We ran r²SCAN on an O atom (bonded to 2 Ga and 1 Zn; 2.91 Å from the defect) at an O vacancy holding one H (charge -1; as H on metal; the missing O was bonded to 2 In and 2 Zn; nearest metals In at 1.7 Å, Zn at 1.8 Å, In at 2.1 Å, Zn at 2.3 Å and Ga at 3.4 Å) in a-InGaZnO₄ (low density, 5.24 g/cc) (remark: not checked against measurements; a learned potential made the glass; it may ionize in a larger cell; metals trap two of the electrons, and in HSE06 such forms are almost never as stable as charge +1; without the cell's charged background, about 0.2 eV higher per unit of positive charge; with the core hole its sign may differ) and found that its initial-state oxygen 1s core-electron binding energy minus its mean value in the film without defects is -0.85 eV and its O 1s BE shift (initial state only, same atom, defective minus pristine) is -0.24 eV.